Calculated properties

According to PBEsol at r²SCAN's lattice, a vacancy of Sb next to interstitial H in zinc-blende GaSb (F-43m) (charge 0, Cs symmetry) has a d(H–Ga) at the defect (64-atom host supercell, 1 k-point) of 1.591 Å. At the r²SCAN+rVV10//rev-vdW-DF2 level, the reaction CH3* → CH2* + H* on Al/Rh-terminated RhAl(110) precovered with 7.9 CH3 per nm² (1.01 nm² cell) (remark: not checked against measurements) shows a ΔE_rxn (species adsorbed separately) of 0.08 eV. According to LDA, P42/nmc tetragonal HfO2, Ho on 18.8% of cation sites, compensating O vacancies on 4.69% of O sites (cell and ions relaxed to zero stress, single Hf26Ho6O61 SQS cell) (remark: not checked against measurements; the tetragonal cell is distorted, and is tetragonal only on average; nearer to cubic than to tetragonal) has a one third of the trace of the optical dielectric tensor of 5.02. At the PBE0-D3(BJ)/SMD//B3LYP-D4 level, reaction of aqueous H3PO4 with the B(NH2)(OH)–NHB(NH2)2 cluster (BN model) breaking the B–N bond (3 added explicit waters, c(etchant) = 1 mol/L, along the associative path) (remark: this method missed its lab check) shows a relative free energy of the product complex (PC) at 25 °C, with the sum of the isolated reactants set to zero of -61.7 kJ/mol.